First-principles data

We ran r2SCAN ΔSCF on r2SCAN+rVV10 geometries on a C atom (in C8H17Cu2N2; bonded to 3 H and C; C-C 1.53 Å; one of 4 alike) of the adsorbed product of the step O-H* + [Cu(iPr-amd)]2 → O-Cu2(iPr-amd)* + HiPr-amd (iPr-amd = N,N'-diisopropylacetamidinato) on (0001)-oriented α-Al2O3 with its surface hydroxylated to 15.3 bridging OH per nm² (adsorbed at a surface density of 0.73 × 10¹⁴ per cm²) (remark: its lab check passed, but had no case like this; the product may have lower forms) and found that its core-level C 1s binding energy (from the vacuum level of the adsorbate-free surface, calibrated to one measured line) is 289.27 eV.
We ran HSE06 hybrid DFT on an Al–B defect pair (Al_Si–B_Si) in β-silicon nitride (charge -1, spin 1/2, about Cs symmetry, nucleus: Si with 4 N at 1.73 to 1.76 Å, 3.22 Å from the atom with the most spin, mean of 2 alike) (remark: the isotropic part lacks core polarization) and found that its principal ²⁹Si hyperfine value (smallest in size) is 2.47 MHz, its principal ²⁹Si hyperfine value (middle in size) is 4.21 MHz and its principal ²⁹Si hyperfine value (largest in size) is 4.29 MHz.
We ran r2SCAN on r2SCAN+rVV10 geometries on a surface N atom (bonded to Al, and to Ti of the adsorbate; accepting an H bond from N; 0.1 Å below the adsorbate-free surface's top heavy atom) beside the adsorbed product of the step N-H* + TiCl4 → N-TiCl3* + HCl on AlN(10-10) with one NH2 on each surface Al atom and one H on each surface N atom (adsorbed at a surface density of 1.08 × 10¹⁴ per cm²) (remark: the product may have lower forms) and found that its Bader charge of N (ground state) is -1.57 e and its Bader charge of N (with the core hole, counting its charge) is -1.27 e.
We ran TASK on an interstitial C atom close to the interface between SiO2 and 4H-SiC(1-100) (1.2 Å deep in a-SiO2 from interface 2, 1 C + 3 Si bonded in charge state +2, 4 Si bonded in charge state -2) (remark: one site in one model; includes a wider rearrangement of the stack; the defect moves or rebonds away from this site; not converged with the cell's size; the same calculation in HSE06 missed its lab check) and found that its transition level above valence band of 4H-SiC (+1/0) is 0.91 eV and its transition level above valence band of 4H-SiC (0/-1) is 1.33 eV.
When an ordered monolayer of the thiol C12H26S (R-SH → RS* + ½ H2, R = dodecyl) on bare Ti(0001) (4.49 molecules per nm², 1 per cell) is calculated with r2SCAN+rVV10 on rev-vdW-DF2 geometries (remark: not checked against measurements; r2SCAN+rVV10's magnetism here may be an artefact), the work function of the uncoated surface is 4.62 eV.
We ran ωB97M-V/SMD//B3LYP-D4 on Ga-P bond breaking by HBr(aq) in GaP modeled as a Ga(OH)2(H2O)-PH2 cluster (extra explicit H2O: 3, etchant: 1 mol/L, preassociated, pathway: metal binds incoming ligand first) (remark: this method missed its lab check; the vibrations don't confirm a saddle; includes the metal's uptake of water; the metal may hold too few waters) and found that its electronic energy of the first transition state relative to the separated reactants (Ga-Br forms) is -85.3 kJ/mol.
When vanadium (V, which isn't a vacancy) on Ti's site in anatase TiO2 (space group I41/amd) (charge 0, spin 1/2, about Cs symmetry, nucleus: Ti with 6 O at 1.90 to 1.99 Å, 3.01 Å from the atom with the most spin, mean of 2 alike) is calculated with HSE06 hybrid DFT (remark: not checked against measurements), the quadrupole coupling eQVzz/h of ⁴⁷Ti is 4.08 MHz and the field-gradient asymmetry η is 0.21.
When the second transition state in the aqueous oxidation of the Si-Ge bond of Si(OH)3-Ge(GeH3)3 (a cluster model of SiGe) by HO2⁻ (3 further explicit waters, etchant at 1 mol/L, multistep oxidation; at this point: Ge-O forms, Si-Ge breaks, O-O breaks and H transfer) is calculated with B3LYP-D4/C-PCM, the Si-Ge distance (bond to the leaving group) is 2.630 Å and the magnitude of the imaginary frequency is 308 cm-1.
When the first intermediate in the aqueous cleavage of the Si-Si bond of Si(OH)3-Si(OH)3 (a cluster model of silicon) by OH⁻ (3 further explicit waters, etchant at 1 mol/L, associative path; at this point: adduct) is calculated with B3LYP-D4/C-PCM, the Si-Si distance (bond to the leaving group) is 2.368 Å.
We ran LAK on r2SCAN geometries on an In atom (bonded to 6 O; 3.92 Å from the defect) at an O vacancy holding one H (charge +1; as H on metal; the missing O was bonded to 4 Zn; nearest metals Zn at 1.9 Å, Zn at 1.9 Å, Zn at 1.9 Å, Zn at 2.2 Å and Ga at 3.4 Å) in amorphous In-Ga-Zn oxide (In:Ga:Zn = 5:1:6) (remark: such values missed their lab check, which had only other elements; a learned potential made the glass; the sign means little, as η is near 1) and found that its quadrupole coupling C_Q of ¹¹⁵In is -139 MHz.
When an O atom (bonded to 1 In and 2 Ga; 3.25 Å from the defect) at interstitial H (charge -1; as H on metal; nearest metals Ga at 1.5 Å, In at 2.3 Å, Ga at 2.3 Å, Ga at 3.5 Å and Ga at 3.5 Å) in amorphous In-Ga mixed oxide with a molar In-to-Ga ratio of 1:5 is calculated with r2SCAN meta-GGA (remark: such values missed their lab check; a learned potential made the glass; usually not the lowest form at this charge; includes a lasting rearrangement of the glass), the quadrupole coupling C_Q of ¹⁷O is 6.90 MHz and the field-gradient asymmetry η is 0.40.
When a free-standing (010) slab, 2.93 nm thick, of titanium disilicide (space group Cmcm, #63) (21 atomic layers thick, terminated on each side by Si 1.99 Å above the next Ti plane before relaxation, current in the [001] direction at 300 K) is calculated with RPBE on rescaled r2SCAN geometries (remark: not checked against measurements), the ballistic conductance per width (Fermi level shifted by -0.2 eV) is 16.8 G₀/nm, the ballistic conductance per width (Fermi level shifted by -0.1 eV) is 16.6 G₀/nm, the ballistic conductance per width (Fermi level shifted by +0.1 eV) is 15.4 G₀/nm and the ballistic conductance per width (Fermi level shifted by +0.2 eV) is 15.9 G₀/nm.
We ran r2SCAN meta-GGA on an In atom (bonded to 6 O; 3.76 Å from the defect) at interstitial H (charge -1; as H on metal; nearest metals Zn at 1.6 Å, Zn at 1.8 Å, Zn at 3.0 Å, Zn at 3.6 Å and Ga at 3.7 Å) in amorphous oxide with a metal composition of In:Ga:Zn = 3:1:2 (remark: such values missed their lab check, which had only other elements; a learned potential made the glass; usually not the lowest form at this charge; includes a lasting rearrangement of the glass) and found that its quadrupole coupling C_Q of ¹¹⁵In is -134 MHz and its field-gradient asymmetry η is 0.70.
When a Ga atom (bonded to 5 O at 1.88 to 2.03 Å) in amorphous Ga-Zn oxide (Ga:Zn = 2:1) (defect-free, quenched sample 3) is calculated with LAK on r2SCAN geometries (remark: such values missed their lab check; a learned potential made the glass; the sign means little, as η is near 1), the quadrupole coupling C_Q of ⁷¹Ga is -13.7 MHz.
When Pca2₁ ZrO2 with Si on 3.12% and Ti on 3.12% of the cation sites (zero stress, single Zr30SiTiO64 SQS, single domain, axis 1 ∥ long axis, axis 3 ∥ P (fluorite reference)) is calculated with DFT-LDA (remark: not checked against measurements; the polar phase is strongly distorted; functionals disagree widely), the piezoelectric constant e33 is -3.49 C/m².
When In on Zn's site next to N on O's site in wurtzite ZnO (space group P63mc) (charge +1, spin 1/2, about C1 symmetry, nucleus: Zn with 3 O at 1.96 to 1.99 Å and 1 N at 1.98 Å, 1.98 Å from the atom with the most spin) is calculated with PBEsol on HSE06 geometries (remark: the isotropic part lacks core polarization), the isotropic ⁶⁷Zn hyperfine coupling a is -12.1 MHz and the axial ⁶⁷Zn hyperfine coupling b (A∥ = a + 2b) is -3.13 MHz.